Calculated properties

Calculations on Ti2InN (space group P63/mmc) (+1.6% biaxial strain in the (10-10) plane, other dimensions held) with r²SCAN yield a near-Fermi-level density of states (DOS, window half-width ≈ 0.2 eV) of 0.557 states/eV per atom, an energy relative to the unstrained structure of 7.676 meV/atom and a mean in-plane stress σ∥ (positive = tensile) of 5.417 GPa.

With MACE-MPA-0 (machine-learned potential), we obtain for BAl3P3As (space group P3m1) an average volume per atom of 19.2 Å³/atom.